At the r2SCAN meta-GGA level, orthorhombic Sn₅Ni₃La₂ in Ibam shows an average Bader charge of La of 1.45 e, an average Bader charge of Ni of -0.57 e and an average Bader charge of Sn of -0.24 e.

At the r2SCAN+rVV10 level, trigonal Hf₂SeS₃ in P3̄m1 shows a bulk-to-shear modulus ratio of 1.42, a longitudinal acoustic velocity of 3.37 km s⁻¹, a vt of 2.03 km s⁻¹, a Debye-averaged speed of sound of 2.25 km s⁻¹, a θD of 235 K and a minimum lattice thermal conductivity of 0.51 W m-1 K-1.

According to r2SCAN+rVV10, triclinic C₁₇H₁₀BrNO₃ in P1̄ has a N 2p PDOS per atom integrated over occupied states of 3.5, a normalized first moment of the occupied N 2p projected density of states about the VBM of -3.46 eV, a Br 4p PDOS per atom integrated over occupied states of 5.0 and a normalized first moment of the occupied Br 4p projected density of states about the VBM of -2.66 eV.

According to r2SCAN meta-GGA, monoclinic NiZr₄ in C2/m has a mean atomic volume of 20.4 Å³ per atom.

According to r2SCAN shifted to the HSE06 gap, rhombohedral AgBa₄F₁₀ in R3̄m has a refractive index for 589 nm light polarised normal to the c axis of 1.86 and a n (E ∥ c, λ = 589 nm) of 1.60.

At the r2SCAN meta-GGA level, tetragonal In₂ZnPtBa in P4/nmm shows a mean atomic volume of 25.1 Å³ per atom.

At the r2SCAN meta-GGA level, orthorhombic FeGeOS in P2₁2₁2₁ shows a formation energy relative to the convex hull of 167 meV per atom, a cohesive energy Ec of 4.37 eV atom⁻¹ and a crystal density of 4.10 g/cm3.

At the r2SCAN+rVV10 level, triclinic C₁₂H₉BrCl₂N₂O₄ in P1̄ shows a shortest H–N bond length of 1.02 Å, a shortest C–H bond length of 1.08 Å, a shortest C–O bond length of 1.22 Å, a shortest C–N bond length of 1.36 Å, a C–C nearest-neighbor distance of 1.38 Å and a shortest C–Cl bond length of 1.69 Å.

According to r2SCAN meta-GGA, orthorhombic Ga₃Mn₅Ge₂ in Cmcm has a second-order elastic constant C44 of 55.2 GPa, a second-order elastic constant C55 of 66.7 GPa and a second-order elastic constant C66 of 43.7 GPa.

At the r2SCAN meta-GGA level, NiPtZn2 in Pmmn shows an electronic density of states at the Fermi level N(EF) of 0.34 per eV per atom.

At the r2SCAN meta-GGA level, tetragonal Ta₅As₄ in I4/m shows a shear modulus of 79.6 GPa, a modulus of elasticity in tension of 200 GPa, a Poisson's ratio ν of 0.26, a crystal density of 12 g/cm3, a bulk modulus (K) of 137 GPa and an A^U of 0.50.

According to r2SCAN+rVV10, tetragonal C₈H₉F₈N₄NiP in P4/nmm has a ΔHf of -0.91 eV atom⁻¹.